DFT results

Within PET-MAD-S 1.6 (machine-learned potential), tetragonal Zn2Cd2S2TeSe (P4/mmm, no. 123) is found to have a lowest optical phonon at the zone centre (negative if imaginary) of -156.6 cm⁻¹. Within HISS, tetragonal Pt5PbGe (P4/mmm, no. 123) is found to have a lowest optical phonon at the zone centre (negative if imaginary) of 63.89 cm⁻¹. BaSnS3 (Cmcm) was studied in PBEsol, where its lowest optical phonon at the zone centre (negative if imaginary) equals 11.68 cm⁻¹. hexagonal LaSeH (P-6m2, no. 187) was studied in PBEsol, where its lowest optical phonon at the zone centre (negative if imaginary) equals 151.2 cm⁻¹, its mean electronic relative permittivity equals 8.334, its onset of strong absorption (10 per μm) equals 2.856 eV, its reflectance at 589 nm equals 29.18 %, its refractive index at 589 nm equals 3.349 and its extinction coefficient at 589 nm equals 0.001. Within MACE-MPA-0 (machine-learned potential), tetragonal FeCo2In (P4/mmm, no. 123) is found to have a lowest optical phonon at the zone centre (negative if imaginary) of 91.24 cm⁻¹. Ba2CaSe3 (P-3m1) was studied in PBEsol, where its lowest optical phonon at the zone centre (negative if imaginary) equals 63.43 cm⁻¹, its mean electronic relative permittivity equals 5.717, its long-wavelength refractive index (mean over directions) equals 2.391 and its birefringence (extraordinary less ordinary index) equals 0.018. tetragonal In4AlP3Bi2 (I-4m2, no. 119) was studied in MACE-MPA-0 (machine-learned potential), where its lowest optical phonon at the zone centre (negative if imaginary) equals 38.11 cm⁻¹. Within MACE-MPA-0+D3(BJ) (machine-learned potential), tetragonal ZnSc2GeN4 (I-42m, no. 121) is found to have a lowest optical phonon at the zone centre (negative if imaginary) of 140.0 cm⁻¹. orthorhombic KIn3I4 (Cmmm, no. 65) was studied in PBEsol, where its lowest optical phonon at the zone centre (negative if imaginary) equals 17.90 cm⁻¹. orthorhombic Ti3Pd3Ge2Si (Imm2, no. 44) was studied in SevenNet-l3i5 (machine-learned potential), where its lowest optical phonon at the zone centre (negative if imaginary) equals 77.86 cm⁻¹. rhombohedral Sc6TaO12 (R-3, no. 148) was studied in MACE-MPA-0 (machine-learned potential), where its lowest optical phonon at the zone centre (negative if imaginary) equals 126.8 cm⁻¹. hexagonal RbScTe2 (P63/mmc, no. 194) was studied in r2SCAN, where its lowest optical phonon at the zone centre (negative if imaginary) equals 30.95 cm⁻¹. PtCo4Ni3 (P3m1) was studied in PET-OMat-S (machine-learned potential), where its lowest optical phonon at the zone centre (negative if imaginary) equals 44.03 cm⁻¹. orthorhombic Sc3IrGaAl2SnGe (Ima2, no. 46) was studied in PET-OMat-S (machine-learned potential), where its lowest optical phonon at the zone centre (negative if imaginary) equals 68.87 cm⁻¹. A 2D slab of tungsten disulfide (biaxial strain ε∥ = +1%) was studied in Stillinger-Weber (force field), where its lowest optical phonon at the zone centre (negative if imaginary) equals 276.4 cm⁻¹. NaKSe (Cmme) was studied in MACE-MPA-0 (machine-learned potential), where its lowest optical phonon at the zone centre (negative if imaginary) equals -77.18 cm⁻¹.